Simulation summary

Q: What does DFT (r2SCAN) give for Rh6Zn5Si in No. 71?
A: The Rh-4d N(EF) per eV per Rh atom is 0.50, the Zn-3d N(EF) per eV per Zn atom is 0.017 and the Si-3p N(EF) per eV per Si atom is 0.17.

Task: estimate the DFT (r2SCAN) result for Mg14NiZn in No. 38.
Answer: Ni-3d N(EF) per eV per Ni atom 0.48 and Zn-3d N(EF) per eV per Zn atom 0.004

Q: What does r2SCAN+rVV10 give for InZr3Te6 in P21/m?
A: The In-5s N(EF) per eV per In atom is 0.019, the In-5p N(EF) per eV per In atom is 0.072, the Zr-4d N(EF) per eV per Zr atom is 0.65, the Te-5s N(EF) per eV per Te atom is 0.004 and the Te-5p N(EF) per eV per Te atom is 0.092.

Q: What does DFT (r2SCAN) give for Mg14InBi in No. 187?
A: The In-5s N(EF) per eV per In atom is 0.078, the In-5p N(EF) per eV per In atom is 0.49, the Bi-6s N(EF) per eV per Bi atom is 0.011 and the Bi-6p N(EF) per eV per Bi atom is 0.28.

Task: estimate the DFT (r2SCAN) result for ScRhPtSn in No. 216.
Answer: Sc-3d N(EF) per eV per Sc atom 0.40, Rh-4d N(EF) per eV per Rh atom 0.79, Pt-5d N(EF) per eV per Pt atom 0.36, Sn-5s N(EF) per eV per Sn atom 0.074 and Sn-5p N(EF) per eV per Sn atom 0.39

Task: estimate the DFT (r2SCAN) result for Sc3Ir2In in P4/mmm.
Answer: Sc-3d N(EF) per eV per Sc atom 0.36, Ir-5d N(EF) per eV per Ir atom 0.11, In-5s N(EF) per eV per In atom 0.035 and In-5p N(EF) per eV per In atom 0.32

Task: estimate the DFT (r2SCAN) result for Ba2Mg4InSn3 in No. 115.
Answer: Ba-5d N(EF) per eV per Ba atom 0.31, In-5s N(EF) per eV per In atom 0.12, In-5p N(EF) per eV per In atom 0.51, Sn-5s N(EF) per eV per Sn atom 0.022 and Sn-5p N(EF) per eV per Sn atom 0.46

Q: What does DFT (r2SCAN) give for Zr6Pt2P in No. 189?
A: The Zr-4d N(EF) per eV per Zr atom is 0.99, the Pt-5d N(EF) per eV per Pt atom is 0.27 and the P-3p N(EF) per eV per P atom is 0.088.